formula & case & theory & remark & electron affinity (mean of both faces) [eV] & calculated band gap (counting any surface states) [eV] \\
\hline
unsupported (001) thin film of I41/amd anatase TiO2 with a thickness of 6 metal-atom layers & 2×2 cell, with 3 × (O replaced by 2 F) on each face per 57 Å² cell & one-shot HSE06 on r2SCAN+rVV10 orbitals and geometries & not checked against measurements; one-shot gaps come out too wide in this compound; the k-mesh can miss a band edge & 5.58 & 4.11 \\